Simulation summary

Within r2SCAN+rVV10, a C atom (in CH3AlCl; bonded to 3 H and Al) of reacted AlMe2Cl (split into CH3AlCl (on O) and CH3 (on Si)) on surface of dried amorphous SiO₂, with exposed Si atoms under strain and 1.4 free OH per square nanometre (coverage 0.69 per nm²) (remark: one small patch, and a learned potential made the glass; the surface is metastable, as it has a lower form; other products may be lower) is found to have a shortest bond length C-H of 1.09 Å, a longest bond length C-H of 1.10 Å, a bond length C-Al of 1.93 Å and a height above the adsorbate-free surface's top heavy atom of 1.9 Å.